{"formula": "tetragonal NbSiAs", "sg": "P4/nmm", "case": "dilute carbon atom occupying a silicon lattice site", "xc": "r2SCAN meta-GGA", "remark": "with a chemical potential of -0.35 eV for the replaced atom", "dissolution energy from the elemental solute [eV]": 2.80}
{"formula": "triclinic CoAuF6", "sg": "P-1", "case": "(111) slab, terminated by F (out of CoAuF2), with half a plane of F, half a plane of F, CoAuF (out of CoAuF2) and 2 F beneath, from the bulk band edges", "xc": "r2SCAN+U+rVV10", "VBM depth below vacuum [eV]": 9.7}